| Compound | System | Functional | DFT-PBEsol per-axis ⟨u²⟩^(1/2) of F at T = 298 K [Å] |
|---|---|---|---|
| elpasolite BiNaCs2F6 | element: F | PBEsol, harmonic | 0.199 |